formula, space group, functional, softest optical mode frequency at q = 0 (negative if unstable) [cm⁻¹]
PbMg4Te2Se3, Cm, HSE06, 31.56